Calculated properties

## monoclinic Cd<sub>3</sub>HgSn<sub>4</sub>S<sub>4</sub> (cadmium mercury tin sulfide) [Cm], -1% uniaxial strain along [001]
HSE06 results
DOS within ~0.4 eV of E<sub>F</sub>: 0.153 states/eV per atom
energy relative to the unstrained structure: 0.262 meV/atom
stress along the uniaxial loading direction (positive for tension): -0.295 GPa

## Eu10MgCd [I4/mmm]
PBEsol results
DOS within ~0.4 eV of E<sub>F</sub>: 3.703 states/eV per atom
electron spin polarization in an energy window around E<sub>F</sub>: 76.97 %
Voigt–Reuss–Hill shear modulus: 14.13 GPa
polycrystalline Young's modulus (Hill): 34.13 GPa
c<sub>11</sub>: 35.96 GPa
c<sub>12</sub>: 7.29 GPa

## orthorhombic Ag<sub>2</sub>FeBr<sub>4</sub> (silver iron bromide) [Cmmm]
LDA results
DOS within ~0.4 eV of E<sub>F</sub>: 0.572 states/eV per atom
electron spin polarization in an energy window around E<sub>F</sub>: -98.97 %
maximum spin magnetic moment on a single atom: 3.449 μ_B

## tetragonal intermetallic Rh<sub>6</sub>ZnAgGa<sub>4</sub> [I4/mmm]
PBEsol results
DOS within ~0.4 eV of E<sub>F</sub>: 0.352 states/eV per atom
Voigt–Reuss–Hill shear modulus: 81.87 GPa
polycrystalline Young's modulus (Hill): 216.4 GPa
highest Γ-point phonon frequency of the simulation cell: 252.8 cm^-1
Rh<sub>3</sub>ZnGa<sub>2</sub>–Rh<sub>3</sub>AgGa<sub>2</sub> mixing energy (P4/mmm endmembers as reference): 14.49 meV/atom
Hill-averaged Poisson ratio: 0.322